DFT results

crystal  symmetry  theory  result
Hf5In3  P4/mmm, No. 123  DFT-r2SCAN  intraband plasma frequency 3.84 eV; rms Fermi velocity ⟨v_F²⟩^(1/2) 3.98 ×10⁵ m/s; ρλ 14.4 ×10⁻¹⁶ Ω m²; minimum plasma frequency 2.49 eV; largest intraband plasma frequency 4.36 eV; ρλ product along the best axis 11.1 ×10⁻¹⁶ Ω m²
LaCu2ZnAl  I-4m2  DFT-r2SCAN  intraband plasma frequency 4.96 eV; rms Fermi velocity ⟨v_F²⟩^(1/2) 4.52 ×10⁵ m/s; ρλ 10.0 ×10⁻¹⁶ Ω m²; minimum plasma frequency 4.11 eV; largest intraband plasma frequency 5.34 eV; ρλ product along the best axis 8.63 ×10⁻¹⁶ Ω m²
BaCuO5Os  C2/c, No. 15  r2SCAN+U  intraband plasma frequency 0.86 eV; rms Fermi velocity ⟨v_F²⟩^(1/2) 1.48 ×10⁵ m/s; ρλ 108 ×10⁻¹⁶ Ω m²; minimum plasma frequency 0.54 eV; largest intraband plasma frequency 1.27 eV; ρλ product along the best axis 50.0 ×10⁻¹⁶ Ω m²
AgCu2Pd  P4/mmm, No. 123  DFT-r2SCAN  intraband plasma frequency 7.07 eV; rms Fermi velocity ⟨v_F²⟩^(1/2) 10.0 ×10⁵ m/s; ρλ 10.2 ×10⁻¹⁶ Ω m²; minimum plasma frequency 6.79 eV; largest intraband plasma frequency 7.59 eV; ρλ product along the best axis 8.83 ×10⁻¹⁶ Ω m²
Ir2MgSi2  I4/mmm, No. 139  DFT-r2SCAN  intraband plasma frequency 4.77 eV; rms Fermi velocity ⟨v_F²⟩^(1/2) 7.29 ×10⁵ m/s; ρλ 16.3 ×10⁻¹⁶ Ω m²; minimum plasma frequency 4.44 eV; largest intraband plasma frequency 5.36 eV; ρλ product along the best axis 13.4 ×10⁻¹⁶ Ω m²
MgPdY2  P4/mmm, No. 123  DFT-r2SCAN  intraband plasma frequency 3.89 eV; rms Fermi velocity ⟨v_F²⟩^(1/2) 4.96 ×10⁵ m/s; ρλ 16.7 ×10⁻¹⁶ Ω m²; minimum plasma frequency 3.24 eV; largest intraband plasma frequency 4.17 eV; ρλ product along the best axis 14.9 ×10⁻¹⁶ Ω m²
Au4RuSc5  P4/mmm, No. 123  DFT-r2SCAN  intraband plasma frequency 5.03 eV; rms Fermi velocity ⟨v_F²⟩^(1/2) 5.47 ×10⁵ m/s; ρλ 11.5 ×10⁻¹⁶ Ω m²; minimum plasma frequency 4.96 eV; largest intraband plasma frequency 5.18 eV; ρλ product along the best axis 11.5 ×10⁻¹⁶ Ω m²
CuGeY2  P21/m, No. 11  DFT-r2SCAN  intraband plasma frequency 2.23 eV; rms Fermi velocity ⟨v_F²⟩^(1/2) 2.94 ×10⁵ m/s; ρλ 32.2 ×10⁻¹⁶ Ω m²; minimum plasma frequency 1.96 eV; largest intraband plasma frequency 2.44 eV; ρλ product along the best axis 28.3 ×10⁻¹⁶ Ω m²
Cu4Ga2MnSc  P4/mmm, No. 123  DFT-r2SCAN  intraband plasma frequency 4.84 eV; rms Fermi velocity ⟨v_F²⟩^(1/2) 6.61 ×10⁵ m/s; ρλ 14.6 ×10⁻¹⁶ Ω m²; minimum plasma frequency 4.40 eV; largest intraband plasma frequency 5.04 eV; ρλ product along the best axis 13.6 ×10⁻¹⁶ Ω m²
La4SiAs2Se  P2/m  r2SCAN+rVV10  intraband plasma frequency 1.57 eV; rms Fermi velocity ⟨v_F²⟩^(1/2) 4.69 ×10⁵ m/s; ρλ 98.4 ×10⁻¹⁶ Ω m²; minimum plasma frequency 1.33 eV; largest intraband plasma frequency 1.74 eV; ρλ product along the best axis 76.9 ×10⁻¹⁶ Ω m²
AlBaGaZn2  I4mm, No. 107  DFT-r2SCAN  intraband plasma frequency 5.41 eV; rms Fermi velocity ⟨v_F²⟩^(1/2) 7.74 ×10⁵ m/s; ρλ 13.6 ×10⁻¹⁶ Ω m²; minimum plasma frequency 5.38 eV; largest intraband plasma frequency 5.45 eV; ρλ product along the best axis 13.2 ×10⁻¹⁶ Ω m²
O6Sr3Ta  C2/m, No. 12  DFT-r2SCAN  intraband plasma frequency 0.74 eV; rms Fermi velocity ⟨v_F²⟩^(1/2) 0.96 ×10⁵ m/s; ρλ 92.6 ×10⁻¹⁶ Ω m²; minimum plasma frequency 0.62 eV; largest intraband plasma frequency 0.90 eV; ρλ product along the best axis 67.3 ×10⁻¹⁶ Ω m²
AlAu7  Fm-3m, No. 225  DFT-r2SCAN  intraband plasma frequency 6.98 eV; rms Fermi velocity ⟨v_F²⟩^(1/2) 10.6 ×10⁵ m/s; ρλ 11.2 ×10⁻¹⁶ Ω m²
AsC2Nb4Sb  P-6m2, No. 187  DFT-r2SCAN  intraband plasma frequency 4.53 eV; rms Fermi velocity ⟨v_F²⟩^(1/2) 4.97 ×10⁵ m/s; ρλ 13.5 ×10⁻¹⁶ Ω m²; minimum plasma frequency 4.45 eV; largest intraband plasma frequency 4.70 eV; ρλ product along the best axis 13.1 ×10⁻¹⁶ Ω m²
SrRhPtGa2  P4/nmm  DFT-r2SCAN  intraband plasma frequency 4.41 eV; rms Fermi velocity ⟨v_F²⟩^(1/2) 6.05 ×10⁵ m/s; ρλ 15.8 ×10⁻¹⁶ Ω m²; minimum plasma frequency 3.16 eV; largest intraband plasma frequency 4.91 eV; ρλ product along the best axis 12.8 ×10⁻¹⁶ Ω m²
Ag6Cl12Ni  R-3, No. 148  r2SCAN+U+rVV10  intraband plasma frequency 0.92 eV; rms Fermi velocity ⟨v_F²⟩^(1/2) 1.27 ×10⁵ m/s; ρλ 82.4 ×10⁻¹⁶ Ω m²; minimum plasma frequency 0.51 eV; largest intraband plasma frequency 1.06 eV; ρλ product along the best axis 64.7 ×10⁻¹⁶ Ω m²